Computed values

monoclinic As<sub>2</sub>Te<sub>3</sub>, Re<sub>As</sub> center, on the 4i site with 6 Te neighbours at a mean 2.87 Å by HSE (remark: this charge state isn't settled) -> shortest Re–Te bond length, q = +3 2.56 Å, distance of the Re atom from the lattice site, charge +3 0.06 Å, shortest Re–Te bond length, q = +1 2.65 Å, distance of the Re atom from the lattice site, charge +1 0.11 Å, shortest Re–Te bond length, q = 0 2.67 Å, distance of the Re atom from the lattice site, charge 0 0.16 Å